Task: estimate the PBEsol result for Ba$_4$SbBr$_5$(110) surface (C2/m, No. 12) (19.0 Å film).
Answer: electron affinity 2.54 eV

Task: estimate the BEEF-vdW result for InGaB$_2$As$_4$(010) surface (P1, No. 1) (5.5 Å film).
Answer: electron affinity 5.24 eV